Computed values

Ba$_{3}$Al$_{5}$ (P6$_{3}$/mmc) | r²SCAN | elastic tensor component C$_{11}$: 68.7 GPa | elastic tensor component C$_{12}$: 8.7 GPa | elastic tensor component C$_{13}$: 29.2 GPa | elastic tensor component C$_{33}$: 52.7 GPa | elastic tensor component C$_{44}$: 20.6 GPa
MgGa$_{2}$F$_{6}$ (C2/c) | r²SCAN | elastic tensor component C$_{46}$: 3.8 GPa